DFT results

Formula; Case; Functional; Remark; per-O average adsorption energy relative to gaseous H2O minus gaseous H2, negative if exothermic [eV]
atomic O overlayer on the mixed Co–Si-terminated (110) facet of CoSi2; O coverage of 9.9 atoms/nm²; BEEF-vdW on rescaled rev-vdW-DF2 geometries; the same calculation in rev-vdW-DF2 missed its lab check on pure metals; -1.17
a layer of atomic O on the stepped Ru(10-15) surface; 4.9 O atoms/nm²; rev-vdW-DF2; this method missed its lab check on pure metals; -0.60
atomic O overlayer on the mixed Si–Ti-terminated (0001) facet of Ti5Si3; O coverage of 10.4 atoms/nm²; BEEF-vdW on rescaled rev-vdW-DF2 geometries; "the same calculation in rev-vdW-DF2 missed its lab check on pure metals; metastable, as a structure with one of the layer's atoms under the surface lies lower"; -1.54
O-atom adlayer on Mo3Si(110) (Si-terminated); O coverage of 10.3 atoms/nm²; BEEF-vdW on rescaled rev-vdW-DF2 geometries; the same calculation in rev-vdW-DF2 missed its lab check on pure metals; -0.67
a layer of atomic O on the Ir(111) surface; 15.5 O atoms/nm²; BEEF-vdW on rescaled rev-vdW-DF2 geometries; "the same calculation in rev-vdW-DF2 missed its lab check on pure metals; metastable, as a structure with a displaced host atom lies lower"; 1.43
layer of O atoms adsorbed on the Cu(100) surface; O coverage of 5.1 atoms/nm²; r²SCAN+rVV10 on rescaled rev-vdW-DF2 geometries; the same calculation in rev-vdW-DF2 missed its lab check on pure metals; 0.23